First-principles data

Within DFT (PBE), BeZnSeTe in P3m1 (+1.5% biaxial strain in the (0001) plane) is found to have a calculated Eg (direct) of 1.217 eV.
SnSiO₄ in P-42₁m was studied in HSE06@PBE, where its calculated Eg (direct) equals 3.586 eV.